crystal  symmetry  method  remark  bulk modulus B [GPa]
In3PTe2  I4/mmm, #139  r²SCAN  doubtful: it relaxed to a cell whose proportions differ from the given one's by over 8%  38